Simulation summary

When neutral Ca_In in BiInCa2N in P4/mmm, #123 (supercell size: 30 atoms, reference: pure elements) is calculated with r²SCAN, the energy of formation is -2.22 eV.
We ran HSE06 on a neutral Ti vacancy in TiRuAl5 in P4/mmm (28-atom cell, from the pure elements) (remark: doubtful: it includes the strain energy of another functional's geometry) and found that its energy of formation is 1.69 eV.
When a neutral Mg vacancy (site 1 of 5) in CaMg14Zr in P4/mmm (32-atom cell, from the pure elements) is calculated with PBEsol, the energy of formation is 1.05 eV.
We ran PET-OMAD-S (machine-learned potential) on neutral H_i in Mo2WNb in P4/mmm, #123 (supercell size: 32 atoms, reference: pure elements) and found that its energy of formation is 0.24 eV.
We ran r²SCAN on neutral Va_Ta (site 2 of 3) in Mo6Ta5Zr in C2/m, #12 (supercell size: 24 atoms, reference: pure elements) and found that its energy of formation is 4.63 eV.
When neutral Va_Pt (site 2 of 3) in PdPt5Ge2Si in Cm, #8 (supercell size: 27 atoms, reference: pure elements) is calculated with N12 (remark: doubtful: it includes the strain energy of another functional's geometry), the energy of formation is 1.57 eV.
We ran PBEsol on neutral Va_Zr (12-fold site) in Bi2GaZr6 in P-62m, #189 (supercell size: 27 atoms, reference: pure elements) and found that its energy of formation is 2.44 eV.
When neutral Va_Zn (site 1 of 4) in Zn2HgS2Se in P3m1, #156 (supercell size: 36 atoms, reference: pure elements) is calculated with PET-MAD-S 1.6 (machine-learned potential), the energy of formation is 3.54 eV.
When neutral He_i in Mo14TaZr in Cmmm, #65 (supercell size: 32 atoms, reference: pure elements) is calculated with vdW-DF2 (remark: doubtful: it includes the strain energy of another functional's geometry), the energy of formation is 5.26 eV.
When neutral Nb_Sb in GaNb5Sb2 in C2/c, #15 (supercell size: 32 atoms, reference: pure elements) is calculated with PET-MAD-S 1.6 (machine-learned potential), the energy of formation is 1.35 eV.
We ran PBEsol on neutral Va_Ca in Cu3AuCa2Ge4 in P-4m2, #115 (supercell size: 30 atoms, reference: pure elements) and found that its energy of formation is 3.58 eV.
When neutral Al_Cr in Al7Cr in Fm-3m, #225 (32-atom simulation cell, Al-rich chemical potentials) is calculated with MACE-MPA-0 (machine-learned potential), the energy of formation is 0.11 eV.